{"compound": "F-terminated m-HfO2(-111) (18.3 F nm⁻²)", "system": "ligand transfer F* + PCl3 → Cl* + PFCl2, which hands Cl to a top Hf atom (originally bonded to 5 F and 3 O), surface unit cell of 1.31 nm²", "method": "r2SCAN+rVV10", "remark": "the starting site has a lower form; the surface is metastable, as it has a lower form", "Cl-Hf separation at the saddle point (bond formed in the reaction) [angstrom]": 2.70, "P-F separation at the saddle point (bond formed in the reaction) [angstrom]": 2.12, "phosphorus-chlorine distance in the transition-state geometry, for the bond that breaks [angstrom]": 2.53, "fluorine-hafnium distance in the transition-state geometry, for the bond that breaks [angstrom]": 2.04, "lower bound on the imaginary-mode wavenumber of the transition state [cm^-1]": 117}